Calculated properties

B2GP-PLYP-D3(BJ)//ωB97X-D3(BJ) gives H⁻ formation from gaseous Si2H3 by electron-induced ion-pair dissociation, leaving SiHSiH⁺ (parent molecule: disilenyl radical) (remark: not checked against measurements) a thermochemical threshold energy at 0 K of 9.66 eV.
r2SCAN-D4//ωB97X-D3(BJ) predicts that gas-phase dissociative attachment (e + WO(OH)2 → OH + WO(OH)⁻) (remark: not checked against measurements; a ground state's spin is unsure) has a thermochemical threshold energy at 0 K of 4.07 eV.
r2SCAN-D4//ωB97X-D3(BJ) gives the gas-phase ion-pair formation e⁻ + SiHClI → SiHCl⁺ + I⁻ + e⁻ (remark: not checked against measurements) a thermochemical threshold energy at 0 K of 8.14 eV.
CCSD(T)//ωB97X-D3(BJ) gives the gas-phase dissociative ionization e⁻ + HfCpH3 → HfCpH2 + H⁺ + 2 e⁻ (remark: not checked against measurements) a thermochemical threshold energy at 0 K of 16.96 eV.